First-principles data

Crystal & Space group & System & Theory & Remark & Result \\
\hline
sinoite (Si2N2O) & - & C(N)-V(N), charge +3, spin 1/2, about C1 symmetry, nucleus: O with 2 Si at 1.62 to 1.63 Å, 2.79 Å from the atom with the most spin & DD-PBE0 on HSE06 geometries & - & isotropic ¹⁷O hyperfine constant A_iso -5.95 MHz; A_dip(¹⁷O) (A∥ = A_iso + 2A_dip) -4.21 MHz; CQ(¹⁷O) -5.22 MHz; Voronoi spin population of the atom 0.024 electrons \\
α-Al2O3 & R-3c & point defect Ga(Al), charge -1, spin 1/2, about C3 symmetry, nucleus: O with 4 Al at 1.86 to 1.99 Å, 3.2 Å from the atom with the most spin, mean of 3 alike & PBEsol on HSE06 geometries & this charge is never the stable one & isotropic ¹⁷O hyperfine constant A_iso -10.9 MHz; A_dip(¹⁷O) (A∥ = A_iso + 2A_dip) -0.47 MHz; CQ(¹⁷O) 2.12 MHz; Voronoi spin population of the atom 0.007 electrons \\
alpha-quartz SiO2 & - & Ga(Si)-N(O), charge -1, spin 1/2, about C1 symmetry, nucleus: O with 2 Si at 1.60 to 1.63 Å, 2.81 Å from the atom with the most spin & PBEsol on HSE06 geometries & - & isotropic ¹⁷O hyperfine constant A_iso 2.16 MHz; A_dip(¹⁷O) (A∥ = A_iso + 2A_dip) -1.59 MHz; CQ(¹⁷O) -5.02 MHz; Voronoi spin population of the atom 0.008 electrons \\
InGaZnO4 & P2/m & Al on Zn's site next to N on O's site, Ga and Zn ordered in rows, charge +1, spin 1/2, on the O site with 2 Ga and 2 Zn at a mean 2.03 Å, about Cs symmetry, nucleus: O with 2 Ga at 1.89 to 2.17 Å and 2 Zn at 1.96 to 1.99 Å, 2.81 Å from the atom with the most spin, mean of 2 alike & PBEsol on HSE06 geometries & - & isotropic ¹⁷O hyperfine constant A_iso -8.48 MHz; A_dip(¹⁷O) (A∥ = A_iso + 2A_dip) -6.30 MHz; Voronoi spin population of the atom 0.036 electrons \\
α-quartz GeO2 & P3121 & vacancy of Ge, charge -1, spin 1/2, about C1 symmetry, nucleus: O with 2 Ge at 1.74 to 1.75 Å, 2.87 Å from the atom with the most spin & DD-PBE0 on HSE06 geometries & this charge is never the stable one & isotropic ¹⁷O hyperfine constant A_iso -10.6 MHz; A_dip(¹⁷O) (A∥ = A_iso + 2A_dip) -2.56 MHz; CQ(¹⁷O) -7.70 MHz; Voronoi spin population of the atom 0.014 electrons \\
HfZrO4 & Pc & point defect La(Hf), polar orthorhombic phase, Hf and Zr in alternate (001) planes, charge +1, spin 1, about C1 symmetry, nucleus: O with 1 O at 2.08 Å, 1 Hf at 2.11 Å, 1 Zr at 2.12 Å and 1 La at 2.32 Å, 5.25 Å from the atom with the most spin & DD-PBE0 on HSE06 geometries & a lower, rearranged state exists; the defect's images may have set the spin's place & isotropic ¹⁷O hyperfine constant A_iso -26.9 MHz; A_dip(¹⁷O) (A∥ = A_iso + 2A_dip) -42.9 MHz; CQ(¹⁷O) -8.82 MHz; Voronoi spin population of the atom 0.523 electrons \\
monoclinic HfO2 & - & V(O)-V(O), charge +1, spin 1/2, on the O site with 4 Hf at a mean 2.20 Å and the O site with 3 Hf at a mean 2.08 Å, about C1 symmetry, nucleus: O with 4 Hf at 2.16 to 2.27 Å, 6.05 Å from the atom with the most spin & DD-PBE0 on HSE06 geometries & - & isotropic ¹⁷O hyperfine constant A_iso -8.80 MHz; A_dip(¹⁷O) (A∥ = A_iso + 2A_dip) -1.22 MHz; CQ(¹⁷O) -0.96 MHz; Voronoi spin population of the atom 0.007 electrons \\
monoclinic ZrO2 & - & point defect Fe(Zr), charge +1, spin 5/2, about C1 symmetry, nucleus: O with 1 Fe at 1.96 Å and 3 Zr at 2.19 to 2.56 Å, 1.96 Å from the atom with the most spin & r2SCAN on HSE06 geometries & in a test radical the isotropic part was over 25% off the all-electron value & isotropic ¹⁷O hyperfine constant A_iso -4.96 MHz; A_dip(¹⁷O) (A∥ = A_iso + 2A_dip) 1.60 MHz \\
bixbyite Y2O3 & - & point defect N(O), charge 0, spin 1/2, about C1 symmetry, nucleus: O with 4 Y at 2.25 to 2.34 Å, 2.95 Å from the atom with the most spin & hybrid DFT (HSE06) & - & isotropic ¹⁷O hyperfine constant A_iso -3.31 MHz; A_dip(¹⁷O) (A∥ = A_iso + 2A_dip) -2.96 MHz; CQ(¹⁷O) -0.60 MHz; EFG asymmetry parameter η 0.40; Voronoi spin population of the atom 0.016 electrons; s-projected spin magnetization within the atom's PAW sphere 0.001 electrons \\
wurtzite ZnO & P63mc & Ag on Zn's site, charge 0, spin 1/2, about C3v symmetry, nucleus: O with 4 Zn at 1.98 to 2.00 Å, 3.17 Å from the atom with the most spin & hybrid DFT (HSE06) & - & isotropic ¹⁷O hyperfine constant A_iso -4.37 MHz; A_dip(¹⁷O) (A∥ = A_iso + 2A_dip) -0.95 MHz; CQ(¹⁷O) 0.04 MHz; Voronoi spin population of the atom 0.006 electrons; s-projected spin magnetization within the atom's PAW sphere 0.001 electrons; p-projected spin magnetization within the atom's PAW sphere 0.004 electrons \\
rutile (TiO2) & - & Al(Ti)-V(O), charge 0, spin 1/2, about C1 symmetry, nucleus: O with 3 Ti at 1.87 to 2.01 Å, 2.01 Å from the atom with the most spin & r2SCAN on HSE06 geometries & in a test radical the isotropic part was over 25% off the all-electron value & isotropic ¹⁷O hyperfine constant A_iso 4.60 MHz; A_dip(¹⁷O) (A∥ = A_iso + 2A_dip) -2.95 MHz \\